DFT results

According to Meep, on r2SCAN, calcium ferrite-type NaRh2O4 has an extinction ratio of the wire grid at 248 nm of 32.5 dB and a WGP transmittance at 248 nm of 45 %. At the Meep, on r2SCAN level, cubic B1 Hf1 Ru3 (Pm-3m, #221) shows an extinction ratio of the wire grid at 248 nm of 31.0 dB and a WGP transmittance at 248 nm of 52 %. According to Meep, on r2SCAN, hexagonal Al3 Mn1 Ta2 (P63/mmc, #194) has an extinction ratio of the wire grid at 248 nm of 30.0 dB and a WGP transmittance at 248 nm of 45 %. At the Meep, on r2SCAN+rVV10 level, orthorhombic Ba1 Pb1 Rh1 (Pnma, #62) shows an extinction ratio of the wire grid at 248 nm of 21.0 dB and a WGP transmittance at 248 nm of 44 %. At the Meep, on r2SCAN level, Pu2AlSi2 (Immm) shows an extinction ratio of the wire grid at 248 nm of 31.4 dB and a WGP transmittance at 248 nm of 46 %. According to Meep, on r2SCAN+rVV10 with the gap of HSE06, orthorhombic K2 O3 Pb1 (Cmc21, #36) has an extinction ratio of the wire grid at 248 nm of 8.0 dB and a WGP transmittance at 248 nm of 59 %. According to Meep, on r2SCAN, AgTi3Se6 (R-3) has an extinction ratio of the wire grid at 248 nm of 24.1 dB and a WGP transmittance at 248 nm of 44 %. At the Meep, on r2SCAN level, GdIrSi3 (I4mm) shows an extinction ratio of the wire grid at 248 nm of 28.7 dB and a WGP transmittance at 248 nm of 46 %. According to Meep, on r2SCAN, rock-salt ScP has an extinction ratio of the wire grid at 248 nm of 31.8 dB and a WGP transmittance at 248 nm of 45 %. At the Meep, on r2SCAN level, cubic Hg1 Na12 (Im-3, #204) shows an extinction ratio of the wire grid at 248 nm of -19.1 dB and a WGP transmittance at 248 nm of 1 %. According to Meep, on r2SCAN, hexagonal In3 Li1 Sc5 (P63/mcm, #193) has an extinction ratio of the wire grid at 248 nm of 28.1 dB and a WGP transmittance at 248 nm of 44 %. At the Meep, on r2SCAN level, cubic Ba2 Ir1 O6 Sn1 (Fm-3m, #225) shows an extinction ratio of the wire grid at 248 nm of 12.8 dB and a WGP transmittance at 248 nm of 64 %.